At the PBEsol level, Zr2MoAg in P4/mmm (remark: without LO-TO splitting) shows a maximum zone-center phonon frequency (no LO-TO splitting) of 218 cm⁻¹.
At the LDA level, HfAg2 in P4/nmm, No. 129 (remark: without LO-TO splitting) shows a maximum zone-center phonon frequency (no LO-TO splitting) of 190 cm⁻¹.
According to r2SCAN+D4, Cs3SbS3 in R3m, No. 160 (remark: without LO-TO splitting) has a maximum zone-center phonon frequency (no LO-TO splitting) of 338 cm⁻¹.
According to r2SCAN, MgLuNS in P4/mmm, No. 123 (on the lattice of MgScNS) (remark: without LO-TO splitting) has a maximum zone-center phonon frequency (no LO-TO splitting) of 463 cm⁻¹.
At the r2SCAN level, ordered PbS0.5Se0.5 in R-3m, No. 166 (remark: without LO-TO splitting) shows a maximum zone-center phonon frequency (no LO-TO splitting) of 190 cm⁻¹.
At the PBEsol level, GaAl2Sb3 in C222 (remark: without LO-TO splitting) shows a maximum zone-center phonon frequency (no LO-TO splitting) of 328 cm⁻¹.
At the HSEsol level, ScZrBi in P4/nmm, No. 129 (remark: without LO-TO splitting) shows a maximum zone-center phonon frequency (no LO-TO splitting) of 248 cm⁻¹.
According to PBEsol, Cd2Mg5S7 in R3m, No. 160 (remark: without LO-TO splitting) has a maximum zone-center phonon frequency (no LO-TO splitting) of 406 cm⁻¹.
According to PBEsol, SrInS2Cl in C2/m, No. 12 (on the lattice of SrBiS2Cl) (remark: without LO-TO splitting) has a maximum zone-center phonon frequency (no LO-TO splitting) of 284 cm⁻¹.
According to PBEsol, SmAs2O4Br in P4/mmm, No. 123 (remark: without LO-TO splitting) has a maximum zone-center phonon frequency (no LO-TO splitting) of 513 cm⁻¹.
According to PBEsol, CaGaAsO in P6_3mc, No. 186 (remark: without LO-TO splitting) has a maximum zone-center phonon frequency (no LO-TO splitting) of 618 cm⁻¹.
According to PBEsol, Cu3NbSeTe3 in R3m (remark: without LO-TO splitting) has a maximum zone-center phonon frequency (no LO-TO splitting) of 298 cm⁻¹.
According to HSE06, CsLiHgF6 in P3m1, No. 156 (remark: without LO-TO splitting) has a maximum zone-center phonon frequency (no LO-TO splitting) of 494 cm⁻¹.
According to HSE06, CdZn4Se5 in I-4m2 (on the lattice of MgZn4Se5) (remark: without LO-TO splitting) has a maximum zone-center phonon frequency (no LO-TO splitting) of 241 cm⁻¹.
At the SG4 level, ordered CdGe0.5Si0.5As2 in I-4, No. 82 (at 6 GPa) (remark: without LO-TO splitting) shows a maximum zone-center phonon frequency (no LO-TO splitting) of 419 cm⁻¹.
According to GAM, Li2TlPO4 in I-42m, No. 121 (remark: without LO-TO splitting) has a maximum zone-center phonon frequency (no LO-TO splitting) of 953 cm⁻¹.